DFT results

crystal; space group; theory; volume per atom [Å^3/atom]
ReMgO3; R-3; r2SCAN meta-GGA; 10.4